Simulation summary

We ran r2SCAN+rVV10 on a cluster of 6 Ru atoms on a 1L h-BN sheet (most favorable stacked or standing-up configuration) and found that its min. d(Ru–Ru), intracluster is 2.22 Å, its distance to the nearest surface B atom is 2.30 Å, its Bader net charge on the supported cluster (positive = electron-deficient) is 0.35 e, its net spin magnetisation of the cluster by Hirshfeld partitioning is 1.8 μB and its E_adh (vs. isolated cluster at its as-adsorbed geometry, positive if bound) is 2.40 eV.

When a 4-atom Ru cluster on bare β-Si3N4(0001) (most favorable stacked or standing-up configuration) is calculated with r2SCAN+rVV10 (remark: the surface is metastable, as it has a lower form), the min. d(Ru–Ru), intracluster is 2.33 Å, the distance to the nearest surface N atom is 1.92 Å, the Bader net charge on the supported cluster (positive = electron-deficient) is 0.35 e, the net spin magnetisation of the cluster by Hirshfeld partitioning is 3.8 μB and the E_adh (vs. isolated cluster at its as-adsorbed geometry, positive if bound) is 11.97 eV.